- CaCo₂Si₂ (I4/mmm): DFT-r2SCAN (remark: not checked against measurements) PDOS_Si-s(E_F)/ΣPDOS(E_F) 4 %, Si p contribution to the projected density of states at the Fermi level 29 %, Si-d fraction of the projected DOS at the Fermi energy 1 %
- hcp Re: DFT-r2SCAN (remark: not checked against measurements; the lattice has imaginary phonons at 295 K in one or more functionals) PDOS_Re-s(E_F)/ΣPDOS(E_F) 5 %, Re p contribution to the projected density of states at the Fermi level 7 %, Re-d fraction of the projected DOS at the Fermi energy 88 %
- Cu2As (P4/nmm): DFT-r2SCAN (remark: not checked against measurements) PDOS_Cu-s(E_F)/ΣPDOS(E_F) 4 %, Cu p contribution to the projected density of states at the Fermi level 6 %, Cu-d fraction of the projected DOS at the Fermi energy 33 %, PDOS_As-s(E_F)/ΣPDOS(E_F) 3 %, As p contribution to the projected density of states at the Fermi level 54 %
- RhSi (Pnma): DFT-r2SCAN (remark: not checked against measurements) PDOS_Si-s(E_F)/ΣPDOS(E_F) 5 %, Si p contribution to the projected density of states at the Fermi level 20 %, PDOS_Rh-s(E_F)/ΣPDOS(E_F) 3 %, Rh p contribution to the projected density of states at the Fermi level 2 %, Rh-d fraction of the projected DOS at the Fermi energy 71 %
- Pd₃In (Pm-3m): DFT-r2SCAN (remark: not checked against measurements) PDOS_Pd-s(E_F)/ΣPDOS(E_F) 8 %, Pd p contribution to the projected density of states at the Fermi level 3 %, Pd-d fraction of the projected DOS at the Fermi energy 79 %, PDOS_In-s(E_F)/ΣPDOS(E_F) 5 %, In p contribution to the projected density of states at the Fermi level 4 %
- LuNi₂Ge₂ (I4/mmm): DFT-r2SCAN (remark: not checked against measurements) Ge p contribution to the projected density of states at the Fermi level 21 %
- LiPdIn₂ (Fm-3m): DFT-r2SCAN (remark: not checked against measurements) In p contribution to the projected density of states at the Fermi level 56 %, In-d fraction of the projected DOS at the Fermi energy 1 %